DFT results

When RuAl (CsCl prototype), Σ5 (310)[001] symmetric tilt GB, Ta on Ru site (substituting for Ru 0.6 Å from the boundary plane, one solute atom per 0.84 nm²) is calculated with r²SCAN (remark: not checked against measurements), the segregation energy E_seg (zero: solute substituting in bulk RuAl, negative: bound) is -0.41 eV.